Calculated properties

PBE run on orthorhombic InSbO₂Te₂ (space group Cmmm) finished: formation energy per atom = -0.61 eV per atom
PBE run on In2Ga2P3Sb (space group Cmm2) finished: formation energy per atom = -0.25 eV per atom
revPBE+D3(BJ)+SOC run on hexagonal AgHgN (space group P-6m2) finished: formation energy per atom = 0.95 eV per atom
PBE run on tetragonal YSc₄GaN₆ (space group P4mm) (remark: doubtful: it includes the strain energy of another functional's geometry) finished: formation energy per atom = -1.50 eV per atom
PBEsol run on δ′-NbN (space group P63/mmc) (remark: doubtful: it includes the strain energy of another functional's geometry) finished: formation energy per atom = -1.35 eV per atom; vs experiment: NbN (phase not stated): formation enthalpy -59 kcal/mol (298 K)
PBEsol run on tetragonal SrAl₂SnO₆ (space group P4/mmm) (remark: doubtful: it includes the strain energy of another functional's geometry) finished: formation energy per atom = -2.55 eV per atom
PBE+U run on rhombohedral KBiVO₄ (space group R-3) finished: formation energy per atom = -1.97 eV per atom
PBE+D3(BJ)-ATM run on tetragonal Ba₂SnZrO₆ (space group P4/mmm) finished: formation energy per atom = -2.84 eV per atom
PBE run on hexagonal Sr₃Hg₃As₂P (space group P-6) finished: formation energy per atom = -0.64 eV per atom
PET-OMAD-S (machine-learned potential) run on hexagonal TaTiN₂ (space group P-6m2) finished: formation energy per atom = -1.54 eV per atom
PBE run on tetragonal Pb₂ZrNbO₆ (space group P4/mmm) finished: formation energy per atom = -2.20 eV per atom
PET-OMAD-S (machine-learned potential) run on trigonal Ga₃PAsSb (space group P3m1) finished: formation energy per atom = -0.23 eV per atom